Simulation summary

Mg₂GeSe₄ (space group No. 227), at 4.5 GPa by r²SCAN+D3(BJ)-ATM -> mean atomic volume 21.4 A^3/atom
Pb3P4 (space group P-43m) by r²SCAN+D3(BJ) -> mean atomic volume 27.2 A^3/atom
La₆Sc₂SO (space group No. 225) by PBEsol -> mean atomic volume 29.0 A^3/atom
YRu2SiP (space group I4mm) by r²SCAN+rVV10 -> mean atomic volume 15.9 A^3/atom
CeFeGe3 (space group I4mm), at 7.5 GPa by PBEsol -> mean atomic volume 16.6 A^3/atom
CsBrF2 (space group R-3m) by AM05 -> mean atomic volume 24.9 A^3/atom
Ca₄TeSI₂ (space group No. 10) by HSE06 -> mean atomic volume 30.3 A^3/atom
Ag3Pt5 (space group Amm2) by HSE06 -> mean atomic volume 15.9 A^3/atom
Sr₂Cu₂MgO₂Se₂ (space group No. 139) by r²SCAN+D3(BJ)-ATM -> mean atomic volume 16.5 A^3/atom
1T-HfSe2 (space group P-3m1), +0.75% biaxial strain in the (0001) plane by rev-vdW-DF2 -> mean atomic volume 25.1 A^3/atom
MoGeO₂ (space group No. 12), -2% (010) biaxial strain by HSE06 -> mean atomic volume 11.3 A^3/atom
Ba₃S₂Se (space group No. 164) by PET-MAD-S 1.6 (machine-learned potential) -> mean atomic volume 34.2 A^3/atom
W2CrMo3 (space group Amm2) by r2SCAN -> mean atomic volume 15.1 A^3/atom
Ba2InO3F (space group P4/nmm), -1% biaxial strain in the (001) plane by WC -> mean atomic volume 17.0 A^3/atom
Cd4S3O (space group Cm) by PBEsol -> mean atomic volume 22.4 A^3/atom
Ag₃TaS₃Se (space group No. 160) by rMS-RPBEl -> mean atomic volume 29.0 A^3/atom